Q: What does DFT (r2SCAN) give for Ta2BaSe3S3 in No. 8?
A: The atomic volume is 28.4 Å3/atom.

Task: estimate the DFT (r2SCAN) result for Ag4NbHf3Ge8 in No. 107.
Answer: atomic volume 17.5 Å3/atom

Task: estimate the DFT (r2SCAN) result for PdIrGe2 in No. 31.
Answer: atomic volume 15.8 Å3/atom

Q: What does DFT (PBEsol) give for WNb3CN3 in No. 156?
A: The atomic volume is 10.6 Å3/atom.

Task: estimate the PET-OMAD-S (machine-learned potential) result for AgZnInS3 in P1.
Answer: atomic volume 22.2 Å3/atom

Task: estimate the SevenNet-0 (machine-learned potential) result for Y2Pd2Al in P4/mbm.
Answer: atomic volume 21.6 Å3/atom

Q: What does DFT (PBEsol) give for AuZn5 in P-62m?
A: The atomic volume is 14.3 Å3/atom.

Task: estimate the rev-vdW-DF2 result for Ga3AlTe3Se in No. 8.
Answer: atomic volume 29.3 Å3/atom

Task: estimate the DFT (PBEsol) result for YLaSi2O7 in No. 5.
Answer: atomic volume 13.6 Å3/atom

Q: What does r2SCAN+rVV10 give for RhWTi2 in No. 123?
A: The atomic volume is 15.1 Å3/atom.

Task: estimate the DFT (PBEsol) result for Tl4C2SeS5 in No. 5.
Answer: atomic volume 24.1 Å3/atom

Task: estimate the DFT (PBEsol) result for IrTiSi in No. 62.
Answer: atomic volume 14.3 Å3/atom